Calculated properties

Within harmonic transition-state theory on rev-vdW-DF2, the reaction Rh(hfac)(CO)2* + O* → Rh(CO)2* + CF3C(O)2CHC(CF3)O* on Rh(111) (hfac: hexafluoroacetylacetonate) (remark: this method missed its lab check on barriers; the saddle is only one stage's, and another may be higher; DFT didn't follow the whole path) is found to have a log₁₀(k1/s⁻¹), forward step, per site with θ = 1 for each adsorbed reactant, T = 200 °C of -1.3, a log₁₀(k1/s⁻¹), forward step, per site with θ = 1 for each adsorbed reactant, T = 300 °C of 1.1, a log₁₀(k1/s⁻¹), forward step, per site with θ = 1 for each adsorbed reactant, T = 400 °C of 2.7 and a log10 of the reverse rate constant in s⁻¹ at 300 °C, per site at unit coverages of 9.7. Within PBE0-D3(BJ)//ωB97X-D3(BJ), dissociative electron ionisation of isolated Si(NCO)4 (products: Si(NCO)3, NCO⁺, 2 e⁻) (remark: not checked against measurements) is found to have a thermodynamic threshold (T = 0 K) of 16.91 eV. WOCl4 adsorbed on hydroxylated anatase TiO2(001), with 4.7 terminal OH per nm² (coverage 0.78 per nm², intact) was studied in HSE06-D3//r2SCAN+rVV10 (remark: not checked against measurements; the real surface's reconstruction is left out), where its energy of adsorption, negative when adsorption is favorable equals -1.24 eV. Li on Ga's site in β-Ga2O3 (C2/m) (on the Ga site with 6 O neighbours at a mean 2.00 Å, net spin 1 μB at charge -1 and 0 μB at charge -2, in a metastable form at charge -1) was studied in HISS (remark: the host also self-traps holes; such barriers missed their lab check, and real ones can be far lower), where its Marcus hole-capture barrier, q = -2 equals 0.07 eV. Within r2SCAN+SOC, Cu7Cd4As (Pnnm) (r2SCAN structure, axes c < a < b) is found to have a ballistic conductance per unit area across the (001) plane of 0.430 ×10¹⁵ S/m², a ballistic conductance per unit area across the (100) plane of 0.404 ×10¹⁵ S/m², a ballistic conductance per unit area across the (010) plane of 0.442 ×10¹⁵ S/m², a ballistic conductance per unit area across the (110) plane of 0.423 ×10¹⁵ S/m², a ballistic conductance per unit area across the (101) plane of 0.415 ×10¹⁵ S/m² and a ballistic conductance per unit area across the (011) plane of 0.441 ×10¹⁵ S/m². Benzoic acid adsorbed on amorphous HfO2 with 6.7×10¹⁴ OH/cm² (1.19 nm² supercell) was studied in transition-state theory on HSE06-D3(BJ)//r2SCAN+rVV10 (remark: not checked against measurements; one patch of a glass that a learned potential made), where its Arrhenius E_des for intact molecular desorption at 250 °C equals 1.76 eV, its log10 of the molecular desorption rate constant in s⁻¹ at 150 °C equals -2.5, its log10 of the molecular desorption rate constant in s⁻¹ at 250 °C equals 1.6, its log10 of the molecular desorption rate constant in s⁻¹ at 350 °C equals 4.3 and its log10 of the molecular desorption rate constant in s⁻¹ at 450 °C equals 6.2. A copper interstitial in hexagonal germanium oxide was studied in r2SCAN with HSE06 band edges (remark: a lower state may be missing; an unsure finite-size correction; such peaks were too low in GaN), where its luminescence peak if a centre of charge +2 captures an electron radiatively equals 2.14 eV. Within DD-PBE0 on HSE06 geometries, a complex of a magnesium dopant on an aluminum site and the oxygen vacancy in alpha-aluminium oxide (R-3c, no. 167) (charge 0, spin 1/2, about C1 symmetry, nucleus: Al with 5 O at 1.80 to 1.96 Å, 2.91 Å from the atom with the most spin) is found to have a ²⁷Al nuclear quadrupole coupling constant (NQCC) of 4.52 MHz and a Voronoi spin population of the atom of 0.140 electrons. Within dielectric-dependent range-separated hybrid r2SCAN, Co substituting for Mo adjacent to V_S in free-standing monolayer 2H-MoS2 (remark: a charge is only barely stable) is found to have a thermodynamically stable charge state with the Fermi level at mid-gap of 0.00 e, a most positive stable charge state of 1 e and a lowest thermodynamically stable charge state of -2 e. the gas-phase dissociative ionization e⁻ + GaCl2(NEtMe) → GaCl(NEtMe) + Cl⁺ + 2 e⁻ was studied in r2SCAN-D4//ωB97X-D3(BJ) (remark: not checked against measurements), where its thermodynamic threshold (T = 0 K) equals 17.30 eV. The reaction Si-CH3 + H2O → Si-OH + CH4 of one molecule with one Si-CH3 bond in organosilicate glass (SiCOH) with two methyl groups to three Si (modelled as Si27C18O45H54) (at one 1.83 Å bond picked for a low transition state, with the attacked Si bonded to 3 O and 1 C, and the leaving C to 3 H and 1 Si at angles of 110°, 111° and 113° to the bond, with the molecule beside it, before it reacts) was studied in r2SCAN+rVV10 (remark: the glass is a bond-switching model), where its QTAIM charge of the attacked Si center equals 3.15 e, its net Bader charge on the departing C equals -0.80 e, its Bader charge q of the O from the incoming molecule equals -1.26 e and its Bader charge on the transferred H atom equals 0.63 e. Within RPBE//rev-vdW-DF2, the reaction SiI2N(C(CH3)(NCH(CH3)2))(CH(CH3)2)* → iPr-amd* + SiI2* on Ni/Si-terminated NiSi(111) (iPr-amd: N,N'-diisopropylacetamidinate) (remark: close to its periodic image, so may depend on the cell's size; further bonds break past the saddle) is found to have an activation barrier relative to the adsorbed reactant of 1.01 eV. Within r2SCAN+rVV10, Hf0.5Zr0.5O2, tetragonal, S.G. P42/nmc, cation sites 6.25% La and 6.25% Ta (cell and ions relaxed to zero stress, single Hf14Zr14La2Ta2O64 SQS cell) is found to have a cell volume normalized per cation site of 33.96 Å^3. Within DFT (r2SCAN), an O atom (of a hydroxyl; neighbours In at 2.19 Å (which has 6 O), In at 2.21 Å (5 O), In at 2.30 Å (5 O); H at 0.971 Å; 0.97 Å from the defect) at an O vacancy holding two H (charge +2; as one H on metal and a hydroxyl; the missing O was bonded to 2 Ga and 1 Zn; nearest metals Ga at 2.0 Å, Zn at 2.1 Å, Ga at 2.5 Å, Ga at 3.1 Å and In at 3.4 Å) in amorphous InGaZnO4 (remark: such values missed their lab check; a learned potential made the glass) is found to have a ¹⁷O quadrupolar coupling constant C_Q of -5.65 MHz and an electric field gradient asymmetry parameter of 0.37. Ti diffusion along the (10-11)[1-210] symmetric tilt grain boundary in hcp Ru was studied in DFT-PBEsol (remark: the same calculation in r2SCAN missed its lab check), where its migration energy of the substitutional titanium–ruthenium vacancy complex along [1-210] equals 1.85 eV and its migration energy of the substitutional titanium–ruthenium vacancy complex along [10-1-2] equals 2.58 eV. Within ωB97M-V//ωB97X-D3(BJ), the gas-phase dissociation ZnMe(hfac)⁺ → Zn(hfac)⁺ + CH3 (hfac: hexafluoroacetylacetonato) (remark: not checked against measurements) is found to have an energy of dissociation at 0 K of 1.51 eV.